First-principles data

According to r2SCAN+SOC, 1T-Gd2CCl2 (P-3m1) has a maximum atom-resolved spin moment of 6.752 Bohr magnetons and a maximum absolute local orbital moment of 0.006 Bohr magnetons.

According to r²SCAN, orthorhombic Al₄P₂AsSb (#38) has a unit-cell edge length a of 4.027 Å, a b of 8.061 Å, a c-axis lattice parameter of 11.41 Å, a ρ of 3.287 g cm⁻³, a mean nearest-neighbour distance of 2.430 Å and a shortest As nearest-neighbour distance of 2.464 Å.

According to LDA, hexagonal ZrAgZn (#187) has an average vF of 4.150 10⁵ m/s.

At the HSE06 level, rhombohedral Ga₃Al₂P₂Bi₃ (#160) shows a calculated band-gap energy of 0.00 eV.

According to PBEsol, rhombohedral Ge₃Si₅ (#160) (+1.6% uniaxial strain along [0001]) has a volume of 21.2 Å³/atom.

According to r2SCAN+SOC, rhombohedral In₅N₂PAs₂ (#160) (+2.4% biaxial strain in the (0001) plane) has an electronic density of states near the Fermi level (within about 0.2 eV) of 0.072 states/eV per atom.

At the PBEsol level, monoclinic BaCF (#12) shows a volume of 20.8 Å³/atom.

According to BEEF-vdW, tetragonal La₃AuN₃ (#123) has a heat of formation of -1.16 eV per atom.

According to vdW-DF-cx, cubic LiZrIrSi (#216) has a volume of 14.8 Å³/atom.

According to r²SCAN, rhombohedral perovskite lanthanum aluminum oxide (-4.5% biaxial strain in the (0001) plane, other dimensions held) has a static dielectric constant ε0 of 20.6. When unstrained LaAlO3 (pseudocubic, R-3c) is measured, the static permittivity is 24.

At the MS2 level, trigonal strontium hexafluoroplumbate(IV) (SrPbF₆) (#149) shows a CBM effective mass of 0.99 m_e.

At the LDA level, tetragonal IrRh₂ (#139) shows an electronic density of states near the Fermi level (within about 0.2 eV) of 1.093 states/eV per atom, an average vF of 5.703 10⁵ m/s, a direction-averaged Drude plasma frequency of 9.526 eV, an ab-plane unscreened plasma frequency of 9.782 eV, an ωp ∥ c of 8.994 eV and an orientation-averaged ρλ product of 3.838 10⁻¹⁶ Ω m².